Simulation summary

Task: estimate the rMS-RPBEl result for a (110) slab of VPt4 (space group I4/m) (8.7 Å thick).
Answer: density of states within about 0.2 eV of the Fermi energy 1.132 states/eV per atom

Task: estimate the r²SCAN result for the (11-20) surface of In5P4As (space group R-3m) (5.8 Å film).
Answer: density of states within about 0.2 eV of the Fermi energy 0.607 states/eV per atom

Q: What does r2SCAN+SOC give for a (010) slab of Ti2HfMoC4 (space group C2/m) (7.7 Å thick)?
A: The density of states within about 0.2 eV of the Fermi energy is 0.364 states/eV per atom.

Task: estimate the GGA-PBEsol result for the (11-20) surface of Ti4BiN2S (space group P-6m2) (8.0 Å film).
Answer: density of states within about 0.2 eV of the Fermi energy 0.661 states/eV per atom

Task: estimate the WC result for a (100) slab of CaAg2Ga2 (space group P4/nmm) (6.4 Å thick) (remark: doubtful).
Answer: density of states within about 0.2 eV of the Fermi energy 0.441 states/eV per atom

Q: What does GGA-PBEsol give for a (100) film of BaAgSb (about 7 Å thick (on the ordered crystal's own axes), with Cu for the outermost Ag)?
A: The density of states within about 0.2 eV of the Fermi energy is 0.548 states/eV per atom, the spin polarisation of the electronic states near the Fermi level is 22.07 % and the highest spin magnetic moment among all atomic sites is 0.036 μ_B.

Q: What does r2SCAN+rVV10 give for the (110) surface of Ir4Ni5 (space group I4/mmm) (11.0 Å film)?
A: The density of states within about 0.2 eV of the Fermi energy is 1.541 states/eV per atom.

Task: estimate the rev-vdW-DF2 result for a (110) slab of Hf5Te4 (space group I4/m) (7.5 Å thick).
Answer: density of states within about 0.2 eV of the Fermi energy 0.400 states/eV per atom

Task: estimate the OFR2 result for TiAg2 (space group P6/mmm).
Answer: density of states within about 0.2 eV of the Fermi energy 0.831 states/eV per atom and mean Fermi speed 3.867 10⁵ m/s

Task: estimate the GGA-PBEsol result for the (110) surface of TiNi8 (space group I4/mmm) (15.8 Å film).
Answer: density of states within about 0.2 eV of the Fermi energy 1.300 states/eV per atom, spin polarisation of the electronic states near the Fermi level -46.22 % and highest spin magnetic moment among all atomic sites 0.377 μ_B

Task: estimate the HSE result for La2Rh2Au (space group Cmmm).
Answer: density of states within about 0.2 eV of the Fermi energy 0.439 states/eV per atom

Task: estimate the HSE result for the (110) surface of Hf5Pd3 (space group P4/mmm) (6.9 Å film).
Answer: density of states within about 0.2 eV of the Fermi energy 0.817 states/eV per atom

Q: What does HSE give for a (10-10) slab of Sr2LaAg6 (~14 Å slab cut parallel to {11-20} of the hexagonal parent structure, with Cu occupying the outermost Ag sites) (remark: doubtful)?
A: The density of states within about 0.2 eV of the Fermi energy is 0.388 states/eV per atom.

Q: What does GGA-PBEsol give for a (110) slab of Hf2Zr2NbN5 (space group I4mm) (6.7 Å thick)?
A: The density of states within about 0.2 eV of the Fermi energy is 0.350 states/eV per atom.

Q: What does HSE06+D3(BJ) give for an isolated sheet of HfNbSnS6 (space group P312) (number of layers: 2)?
A: The density of states within about 0.2 eV of the Fermi energy is 0.146 states/eV per atom.

Q: What does LDA+U give for the (100) surface of TmFe2Si2 (space group I4/mmm) (3.9 Å film) (remark: doubtful)?
A: The density of states within about 0.2 eV of the Fermi energy is 0.946 states/eV per atom.

Q: What does HSE12 give for a (110) slab of Rh2NiSn (space group Fm-3m) (6.5 Å thick)?
A: The density of states within about 0.2 eV of the Fermi energy is 0.190 states/eV per atom, the spin polarisation of the electronic states near the Fermi level is 51.91 % and the highest spin magnetic moment among all atomic sites is 1.468 μ_B.

Task: estimate the r²SCAN result for a (001) slab of CoNiSi (space group Pnma) (7.0 Å thick).
Answer: density of states within about 0.2 eV of the Fermi energy 0.713 states/eV per atom

Task: estimate the r²SCAN result for a (111) slab of Ca6Mg2O (space group Fm-3m) (17.5 Å thick).
Answer: density of states within about 0.2 eV of the Fermi energy 0.835 states/eV per atom

Q: What does HSE give for a (001) slab of La2GaTe (space group Cmcm) (17.4 Å thick)?
A: The density of states within about 0.2 eV of the Fermi energy is 0.524 states/eV per atom.

Q: What does BEEF-vdW give for a (11-20) slab of PdNi3In6 (space group P3m1) (8.8 Å thick) (remark: doubtful)?
A: The density of states within about 0.2 eV of the Fermi energy is 0.464 states/eV per atom.

Q: What does r2SCAN+SOC give for a (10-10) slab of Mg3Y2Cu (space group P63/mmc) (10.2 Å thick)?
A: The density of states within about 0.2 eV of the Fermi energy is 0.837 states/eV per atom.

Q: What does HSE give for TaNb2Mo3 (space group P4/mmm)?
A: The density of states within about 0.2 eV of the Fermi energy is 0.560 states/eV per atom.

Q: What does optB86b-vdW give for NiSe (space group R-3m)?
A: The density of states within about 0.2 eV of the Fermi energy is 0.744 states/eV per atom and the mean Fermi speed is 4.158 10⁵ m/s.